Simulation summary

compound	space group	system	method	remark	conduction-band effective mass [m₀]
cubic potassium hexachlorotellurate	#225	-	revPBE+SOC	doubtful	1.11
double perovskite barium zinc tungstate	-	+2.4% uniaxial strain along [110]	DFT (PBEsol)	-	1.41
GaAl4P5	#44	+0.5% uniaxial strain along [010]	r2SCAN meta-GGA	doubtful	0.34
ScYN2	#12	-	r2SCAN+rVV10	doubtful	0.23
SnSi5C6	#156	-3% uniaxial strain along [1-100]	GLLB-SC	-	0.44
Cd2MgS3	#156	-	r2SCAN meta-GGA	-	0.19
AlGaO3	R3c	-0.5% uniaxial strain along [0001]	DFT (PBEsol)	-	0.33
Al3GaAs4	#215	+4.5% biaxial strain in the (111) plane	DFT (PBE)	doubtful	0.06
K8SeO3	Pm-3m	-	WC	-	0.36
SnTeO4	Pnma	-	DFT (PBEsol)	-	1.08
HfZr2O6	#164	at 8 GPa	DFT (PBEsol)	-	0.79
HfTi3O8	#21	-	GFN1-xTB (tight binding)	doubtful	1.19
Al3SbAs2	#156	-	DFT (PBEsol)	doubtful	0.10
YAl2N3	#15	-	DFT (PBEsol)	doubtful	0.39
BaSrZr2O6	#38	-	WC	-	0.52
SrCaZr2O6	#123	on the lattice of BaCaZr2O6	DFT (PBE)	-	0.53